Calculated properties

amorphous InGaZnO4 of low density (4.75 g/cm³), O atom (neighbours Ga at 1.90 Å (which has 4 O), In at 2.10 Å (4 O), In at 2.11 Å (4 O); 2.5 Å from the defect) at an O vacancy holding one H (charge +1; as H on metal; the missing O was bonded to 2 In and 1 Ga; nearest metals Ga at 1.9 Å, In at 2.1 Å, In at 2.5 Å, Ga at 3.3 Å and In at 3.7 Å) by LAK ΔSCF on r2SCAN geometries (remark: not checked against measurements; a learned potential made the glass; without the cell's charged background, about 0.2 eV higher per unit of positive charge) → core-level O 1s binding-energy shift (relative to its element's mean in the defect-free film) 0.56 eV